Relaxed structures from a DFT study of an NbOI2-type monolayer of TaOI2

They can include metastable forms, forms that only their symmetry keeps from distorting, and reference structures, such as a clean host or a free molecule. Many lattices were held, and may come from another functional.

A free-standing sheet (4 I, 2 O and 2 Ta atoms), relaxed in r2SCAN+rVV10:
8
Lattice="3.8665 0 0 0 7.4416 0 0 0 19" pbc="T T F"
I 0.05 0 7.187
I 0.05 3.721 7.623
Ta 0.05 1.53 9.5
O 1.983 1.578 9.5
Ta 0.05 5.912 9.5
O 1.983 5.864 9.5
I 0.05 3.721 11.377
I 0.05 0 11.813

A free-standing sheet (4 I, 2 O and 2 Ta atoms), relaxed in r2SCAN+rVV10 with the lattice free:
8
Lattice="3.8665 0.0002 0 -0.0003 7.4416 0 0 0 19" pbc="T T F"
I 0.05 0 7.187
I 0.05 3.721 7.623
Ta 0.05 1.53 9.5
O 1.983 1.578 9.5
Ta 0.05 5.912 9.5
O 1.983 5.864 9.5
I 0.05 3.721 11.377
I 0.05 0 11.813

A free-standing sheet (4 I, 2 O and 2 Ta atoms), relaxed in r2SCAN:
8
Lattice="3.8733 0 0 0 7.4806 0 0 0 19" pbc="T T F"
I 0.05 0 7.189
I 0.05 3.74 7.625
Ta 0.05 1.537 9.5
O 1.987 1.584 9.5
Ta 0.05 5.943 9.5
O 1.987 5.896 9.5
I 0.05 3.74 11.375
I 0.05 0 11.811

A free-standing sheet (4 I, 2 O and 2 Ta atoms), relaxed in r2SCAN with the lattice free:
8
Lattice="3.8733 0.0002 0 -0.0003 7.4805 0 0 0 19" pbc="T T F"
I 0.05 0 7.189
I 0.05 3.74 7.625
Ta 0.05 1.537 9.5
O 1.987 1.584 9.5
Ta 0.05 5.943 9.5
O 1.986 5.896 9.5
I 0.05 3.74 11.375
I 0.05 0 11.811

A free-standing sheet (4 I, 2 O and 2 Ta atoms), relaxed in PBEsol:
8
Lattice="3.8634 0 0 0 7.406 0 0 0 19" pbc="T T F"
I 0.05 0 7.208
I 0.05 3.703 7.638
Ta 0.05 1.533 9.5
O 1.982 1.58 9.5
O 1.982 5.826 9.5
Ta 0.05 5.873 9.5
I 0.05 3.703 11.362
I 0.05 0 11.792

A free-standing sheet (4 I, 2 O and 2 Ta atoms), relaxed in PBEsol with the lattice free:
8
Lattice="3.8635 0.0001 0 -0.0004 7.4061 0 0 0 19" pbc="T T F"
I 0.05 0 7.208
I 0.05 3.703 7.638
Ta 0.05 1.533 9.5
O 1.982 1.58 9.5
O 1.981 5.826 9.5
Ta 0.05 5.874 9.5
I 0.05 3.703 11.362
I 0.05 0 11.792

A free-standing sheet (4 I, 2 O and 2 Ta atoms), relaxed in LDA:
8
Lattice="3.8419 0 0 0 7.3449 0 0 0 19" pbc="T T F"
I 0.05 0 7.22
I 0.05 3.672 7.647
Ta 0.049 1.522 9.5
O 1.971 1.57 9.5
Ta 0.05 5.823 9.5
O 1.971 5.774 9.5
I 0.05 3.672 11.353
I 0.05 0 11.78

A free-standing sheet (4 I, 2 O and 2 Ta atoms), relaxed in LDA with the lattice free:
8
Lattice="3.8419 0.0002 0 -0.0004 7.345 0 0 0 19" pbc="T T F"
I 0.05 0 7.22
I 0.049 3.673 7.647
Ta 0.05 1.522 9.5
O 1.97 1.57 9.5
Ta 0.049 5.823 9.5
O 1.97 5.775 9.5
I 0.049 3.673 11.353
I 0.05 0 11.78
